Computed values

Task: estimate the r2SCAN meta-GGA result for monoclinic BiAsO$_3$ (P2$_1$/c, No. 14).
Answer: average surface energy of the equilibrium crystal shape 0.26 J m⁻², proportion of the equilibrium particle surface occupied by the dominant facet type 47 %, flatness of the equilibrium crystal habit 1.64, elongation of the equilibrium crystal shape 2.05, sphericity of the equilibrium crystal shape 0.77 and formation energy of a 5 nm nanoparticle -1.267 eV/atom

Q: What does derived from a search for surface states (r2SCAN) give for clinoenstatite-type MgGeO$_3$ (remark: may differ on a face or cut of like energy)?
A: The surface-to-bulk band gap ratio (semilocal DFT) is 97 %.